ωB97M-V/SMD//B3LYP-D4 predicts that the first transition state in the aqueous cleavage of the B-O bond of B(OH)2-OSi(OH)3 (a cluster model of borosilicate glass) by HF2⁻ (2 further explicit waters, etchant at 1 mol/L, associative path; at this point: B-F forms) has a Wiberg bond order between the central B and the leaving O of 0.85, an IAO atomic charge at the B centre of 0.92 e, an IAO-derived partial atomic charge on the O being displaced of -0.90 e and a B-F WBO (bond being formed) of 0.29.
ωB97M-V/SMD//B3LYP-D4 gives the second intermediate in the aqueous cleavage of the B-O bond of B(OH)2-OSi(OH)3 (a cluster model of borosilicate glass) by HF (4 further explicit waters, etchant at 1 mol/L, associative path; at this point: adduct) a Wiberg bond order between the central B and the leaving O of 0.53, an IAO atomic charge at the B centre of 0.97 e, an IAO-derived partial atomic charge on the O being displaced of -0.78 e and a WBI of the newly formed B–F bond of 0.72.
ωB97M-V/SMD//B3LYP-D4 predicts that the second intermediate in the aqueous cleavage of the B-O bond of BF2-OSi(OH)3 (a cluster model of borosilicate glass) by H2F3⁻ (3 further explicit waters, etchant at 1 mol/L, associative path; at this point: adduct) has a Wiberg bond order between the central B and the leaving O of 0.61, an IAO atomic charge at the B centre of 1.04 e and an IAO-derived partial atomic charge on the O being displaced of -0.77 e.